DFT results

crystal, system, functional, remark, result
"OH-covered m-HfO2(-111) (terminal hydroxyls: 2.3 nm⁻², bridging hydroxyls: 2.3 nm⁻²)", "tricarbonyl(trimethylenemethane)ruthenium adsorbed on a full inhibitor layer of (dimethylamino)trimethylsilane (bound by SiMe3(NMe2) + H* → SiC3H9* + C2H7N; 3.1 per nm²), A = 1.31 nm² per cell", rev-vdW-DF2//r²SCAN+rVV10, not checked against measurements, molecular adsorption energy (negative if bound) -0.36 eV
bare TiN(100), "Mo(CO)6 adsorbed on a full inhibitor layer of butanethiol (bound by BuSH → C4H9S* + ½ H2; 5.6 per nm²), less one molecule per cell,, 1.78 nm² cell, gas at 10 Pa", transition-state theory on r²SCAN+rVV10, not checked against measurements; the reference layer relaxed to a lower form; with estimated vibrations, "log10 of the equilibrium fractional coverage by the intact molecule, ignoring reactions (250 °C) -9.5"
amorphous SiO2 with 4.1 OH per 100 Å² of surface, "H2O adsorbed on a full inhibitor layer of CF3COOH (bound by CF3COOH + OH* → C2O2F3* + H2O; 3.4 per nm²), A = 1.45 nm² per cell", transition-state theory on optB88-vdW//r²SCAN+rVV10, r2SCAN+rVV10 missed its lab check on layers' densities and losses; one patch of a glass that a learned potential made; the slab has a lower form, Arrhenius activation energy of molecular desorption (250 °C) 0.48 eV; log10 of the rate constant of molecular desorption in s⁻¹ (150 °C) 10.2; log10 of the rate constant of molecular desorption in s⁻¹ (250 °C) 11.3; log10 of the rate constant of molecular desorption in s⁻¹ (350 °C) 12.0; log10 of the rate constant of molecular desorption in s⁻¹ (450 °C) 12.5